First-principles data

Formula, Case, Method, Remark, Result
α-cristobalite SiO2(101) slab bearing 4.9 single silanols (≡Si-OH) per square nanometer of surface, "band of the torsion of OH2 bonded to La (mixed with the rock of OH2 bonded to La; one mode per cell) at the reacting site after the step La-O-H* + Hf(NMe2)4 → La-O-Hf(NMe2)3* + HNMe2 (earlier: LaCp3 binds at O-H and loses Cp as CpH, then H2O replaces the grafted group's Cp with OH, releasing CpH (twice)), slab model with a cell area of 1.6 nm²", rev-vdW-DF2, "not checked against measurements; other bonds also changed, which the equation doesn't show; the product may have lower forms", absolute IR intensity A per cell (E-field perpendicular to the surface) 47 km/mol
(2×1) reconstruction of clean Si(001), "band of the antisymmetric Ge-Si stretch of Si bonded to two Cl and two Ge (mixed with the skeletal bend at Si bonded to two Cl and two Ge; one mode per cell) at the reacting site after the step SiCl2(g) → SiCl2* (at neighbouring atoms of two dimers in one row (bare Ge and bare Ge)), slab model with a cell area of 2.4 nm²", r2SCAN+rVV10, not checked against measurements; the product may have lower forms, absolute IR intensity A per cell (E-field perpendicular to the surface) 0.3 km/mol
amorphous InGaZnO4 with 6.9 OH/nm², "band of the twist of SiH2 bonded to two O (one mode per cell) at the reacting site after the step O-SiH3* + H2O → O-SiH2(OH)* + H2 (earlier: SiH3(NiPr2) binds at O-H and loses NiPr2 as HNiPr2), slab model with a cell area of 1.2 nm²", DFT (PBEsol), "not checked against measurements; one small patch, and a learned potential made the glass; the product may have lower forms; rough, from few k-points", IR band intensity per simulation cell (sum over both field directions parallel to the surface) 9.4 km/mol
adsorbate-free β-Si3N4(0001) surface, "band of the rock of CH3 bonded to C (mixed with the rock of CH3 bonded to N; rock of CH2 bonded to C and N; the 2nd highest in wavenumber of 3 such; 3 modes per cell) at the reacting site after the step Hf(NEtMe)4 → Hf(NEtMe)3* + NEtMe*, slab model with a cell area of 1.5 nm²", DFT (PBEsol), not checked against measurements; the product may have lower forms, absolute IR intensity A per cell (E-field perpendicular to the surface) 1.9 km/mol